Simulation summary

At the r2SCAN meta-GGA level, rhombohedral ordered AlP0.5As0.5 (R3m, #160) shows a formation energy of -0.7 eV/atom.
According to r2SCAN meta-GGA, rhombohedral IrCu (R-3m, #166) (started as CuPt type) (remark: doubtful: it includes the strain energy of another functional's geometry) has a formation energy of 0.1 eV/atom.
According to r2SCAN meta-GGA, tetragonal W2Mo2GeSi7 (P4mm, #99) has a formation energy of -0.3 eV/atom.
According to LAK, monoclinic PtPdTe4 (P21/c, #14) (remark: doubtful: it includes the strain energy of another functional's geometry) has a formation energy of -0.2 eV/atom.
According to LAK, Ag5NiSn2 (Pmm2) has a formation energy of 0.2 eV/atom.
At the PBE+U level, Sr2Mn2Ni5F18 (P-1) shows a formation energy of -2.9 eV/atom.
According to GGA-PBEsol, tetragonal HfZrCN (P4/mmm, #123) has a formation energy of -1.5 eV/atom.
According to PET-OMat-S (machine-learned potential), Pb2NiN2 (I4/mmm) (remark: doubtful: it includes the strain energy of another functional's geometry) has a formation energy of 0.6 eV/atom.
According to PET-OMat-S (machine-learned potential), rhombohedral NaTaN2 (R-3m, #166) has a formation energy of -1.0 eV/atom.
At the PBE+U level, triclinic CsBe3FeF9 (P1, #1) shows a formation energy of -3.3 eV/atom.
At the MACE-MPA-0 (machine-learned potential) level, monoclinic PbZn5S2Se4 (Cm, #8) shows a formation energy of -0.6 eV/atom.
According to GGA-PBE, orthorhombic HfTa2NbN4 (Cmmm, #65) has a formation energy of -1.1 eV/atom.
According to GGA-PBEsol, monoclinic ordered Hf0.5Ti0.5Si (P21/m, #11) has a formation energy of -0.9 eV/atom.
At the PET-OMat-S (machine-learned potential) level, monoclinic TiSnSe4 (P2/m, #10) (remark: doubtful: it includes the strain energy of another functional's geometry) shows a formation energy of -0.7 eV/atom.
According to revPBE+D3(BJ), CsPbI2Br perovskite (P4/mmm, #123) has a formation energy of -1.4 eV/atom.
According to r2SCAN meta-GGA, monoclinic Fe5Pt2Ni3 (P2/m, #10) (remark: doubtful: it includes the strain energy of another functional's geometry) has a formation energy of -0.2 eV/atom.
At the r2SCAN meta-GGA level, monoclinic Cu2InGaO4 (P2/m, #10) shows a formation energy of -1.4 eV/atom.
According to DFT-LDA, orthorhombic SnGaGe2 (Pmm2, #25) has a formation energy of 0.1 eV/atom.
At the GGA-PBEsol level, monoclinic Mg2YNbO6 (Cc, #9) (remark: doubtful: it includes the strain energy of another functional's geometry) shows a formation energy of -2.9 eV/atom.
At the GGA-PBEsol level, GePbCSn (P3m1) shows a formation energy of 0.7 eV/atom.
At the PET-OMAD-S (machine-learned potential) level, RuB2 (Pmmn) shows a formation energy of -0.3 eV/atom.
At the GGA-PBE level, monoclinic Sn4Ge3 (C2/m, #12) shows a formation energy of 0.2 eV/atom.
At the DFT-LDA level, tetragonal K2TaBiO6 (P4/mmm, #123) (remark: doubtful: it includes the strain energy of another functional's geometry) shows a formation energy of -2.2 eV/atom.
At the GGA-PBEsol level, trigonal TiNb4VN6 (P3m1, #156) shows a formation energy of -1.3 eV/atom.